DFT results

Calculations on Eu₃Dy₂Si₃ (space group I422) with r²SCAN yield a cell volume per atom of 26.4 Å3/atom.
Calculations on Ba₂WPN₅ (space group Pm) with r²SCAN yield a calculated density of 5.44 g/cm^3, an energy relative to competing phases of 30 meV per atom and a cohesive energy of 5.36 eV atom⁻¹.
Calculations on MnTaNb₂S₆ (space group Cmc2₁) with r²SCAN+rVV10 yield a cell volume per atom of 19.5 Å3/atom.
Calculations on MgBe₆C₂N₂ (space group R3̄m) with AFQMC on cohesion (against r²SCAN) yield an AFQMC correction to the cohesive energy of -0.24 eV atom⁻¹.
With G0W0 from HSE06 with spin-orbit coupling, we obtain for bismuth arsenide (space group C2/m) (start: HSE06) a G0W0 class margin of 0.68 eV, a signed inversion gap at the G0W0 level (negative when bands are inverted) of -0.80 eV and a lasting inversion energy from one-shot GW of -0.68 eV.
With r²SCAN, we obtain for InZrN (space group P3m1) a calculated density of 7.29 g/cm^3, a cohesive energy of 5.57 eV atom⁻¹ and a density of states at the Fermi energy of 0.23 per eV per atom.
With PBEsol, we obtain for NiTi5P2S4 (space group Pmma) a calculated band-gap energy of 0.00 eV.
With r²SCAN+rVV10, we obtain for troilite (FeS) (space group P-62c) a total magnetic moment per atom of 0.00 Bohr magnetons per atom.